DFT results

Within r²SCAN, Mg2RhIr [#225] is found to have an unscreened intraband plasma energy of 7.79 eV, an energy of the lowest plasmon mode of 15.55 eV, a Q_LSP (−ε′/ε″) at 633 nm of 0.90, a percentage of solar radiation absorbed by an opaque slab of 27 %, a daylight transmittance of a 10 nm film of 41 % and an interband ε2 averaged over 800–2500 nm of 11.

Within r²SCAN, Sc2AlN [#194] is found to have an unscreened intraband plasma energy of 4.22 eV, a lowest principal unscreened plasma frequency of 2.31 eV, an energy of the lowest plasmon mode of 13.35 eV, a percentage of solar radiation absorbed by an opaque slab of 48 %, a daylight transmittance of a 10 nm film of 33 % and a bandwidth of hyperbolic dispersion of 0.16 eV.

Within r2SCAN+rVV10, Na2PtBr5 [#63] is found to have an unscreened intraband plasma energy of 2.57 eV, a lowest principal unscreened plasma frequency of 0.10 eV, an energy of the lowest plasmon mode of 2.54 eV, an interband transition threshold of 4.87 eV, a transparency bandwidth above the plasmon resonance of 2.33 eV and a percentage of solar radiation absorbed by an opaque slab of 66 %.

Within r²SCAN, ZrPtP [#187] is found to have an unscreened intraband plasma energy of 4.50 eV, a lowest principal unscreened plasma frequency of 3.98 eV, an energy of the lowest plasmon mode of 6.77 eV, a percentage of solar radiation absorbed by an opaque slab of 52 %, a daylight transmittance of a 10 nm film of 24 % and a bandwidth of hyperbolic dispersion of 0.00 eV.

SrAu3Ge2 [#12] was studied in r²SCAN, where its unscreened intraband plasma energy equals 4.25 eV, its lowest principal unscreened plasma frequency equals 3.28 eV, its energy of the lowest plasmon mode equals 13.08 eV, its Q_LSP (−ε′/ε″) at 633 nm equals 0.24, its percentage of solar radiation absorbed by an opaque slab equals 41 % and its daylight transmittance of a 10 nm film equals 30 %.

Within r²SCAN, AgAu4 [Immm] is found to have an unscreened intraband plasma energy of 8.34 eV, a lowest principal unscreened plasma frequency of 8.00 eV, a Q_LSP (−ε′/ε″) at 633 nm of 6.8, a percentage of solar radiation absorbed by an opaque slab of 19 %, a daylight transmittance of a 10 nm film of 63 % and a bandwidth of hyperbolic dispersion of 0.00 eV.

Within r²SCAN, TaVGe4 [C2/m] is found to have an unscreened intraband plasma energy of 5.04 eV, a lowest principal unscreened plasma frequency of 4.04 eV, an energy of the lowest plasmon mode of 19.43 eV, a percentage of solar radiation absorbed by an opaque slab of 43 %, a daylight transmittance of a 10 nm film of 16 % and a bandwidth of hyperbolic dispersion of 0.00 eV.

Within r²SCAN, La4YSc3Se8 [#166] is found to have an unscreened intraband plasma energy of 4.73 eV, a lowest principal unscreened plasma frequency of 4.60 eV, an energy of the lowest plasmon mode of 11.34 eV, a Q_LSP (−ε′/ε″) at 633 nm of 0.80, a percentage of solar radiation absorbed by an opaque slab of 41 % and a daylight transmittance of a 10 nm film of 74 %.

Within r²SCAN, Zr2Pt3 [#63] is found to have an unscreened intraband plasma energy of 3.58 eV, a lowest principal unscreened plasma frequency of 3.40 eV, an energy of the lowest plasmon mode of 12.66 eV, a percentage of solar radiation absorbed by an opaque slab of 50 %, a daylight transmittance of a 10 nm film of 34 % and a bandwidth of hyperbolic dispersion of 0.00 eV.

Within r²SCAN, LuAu3Al7 [#167] is found to have an unscreened intraband plasma energy of 3.59 eV, a lowest principal unscreened plasma frequency of 2.41 eV, an energy of the lowest plasmon mode of 15.79 eV, a percentage of solar radiation absorbed by an opaque slab of 43 %, a daylight transmittance of a 10 nm film of 14 % and a bandwidth of hyperbolic dispersion of 0.00 eV.

TiMnPt6 [#123] was studied in r²SCAN, where its unscreened intraband plasma energy equals 4.64 eV, its lowest principal unscreened plasma frequency equals 4.22 eV, its percentage of solar radiation absorbed by an opaque slab equals 37 %, its daylight transmittance of a 10 nm film equals 10 %, its bandwidth of hyperbolic dispersion equals 0.00 eV and its interband ε2 averaged over 800–2500 nm equals 36.

Mg7Al3 [#12] was studied in r²SCAN, where its unscreened intraband plasma energy equals 7.03 eV, its lowest principal unscreened plasma frequency equals 6.51 eV, its energy of the lowest plasmon mode equals 12.38 eV, its Q_LSP (−ε′/ε″) at 633 nm equals 1.7, its percentage of solar radiation absorbed by an opaque slab equals 14 % and its daylight transmittance of a 10 nm film equals 15 %.